MnIr2Al3 (space group P4/mmm) was studied in r²SCAN (remark: doubtful), where its Voigt–Reuss–Hill shear modulus equals 108.5 GPa, its E_VRH equals 267.6 GPa, its elastic constant C11 equals 352.4 GPa, its elastic constant C12 equals 81.93 GPa, its elastic constant C13 equals 122.0 GPa and its elastic constant C33 equals 191.6 GPa.

Within PBEsol on HSE06 bands + spin-orbit coupling, monoclinic TeS2 (space group C2) is found to have an electron mobility averaged over all directions at 300 K of 19.77 cm2/V·s, a mean mobility of electrons parallel to the strained plane at T = 300 K of 23.02 cm2/V·s, an electron mobility μe normal to the strain plane at 300 K of 13.25 cm2/V·s, a hole mobility at 300 K averaged over x, y and z of 51.36 cm2/V·s, an average μh in the strain plane at 300 K of 61.88 cm2/V·s and a μh (300 K, perpendicular to the strained plane) of 30.32 cm2/V·s.

tetragonal Ca4La2AlInO2 (space group I4/mmm) was studied in HSE06, where its calculated E_gap equals 0.0 eV.

rhombohedral HgCd4STe4 (space group R3m) was studied in HSE06, where its formation enthalpy equals -0.5 eV atom⁻¹.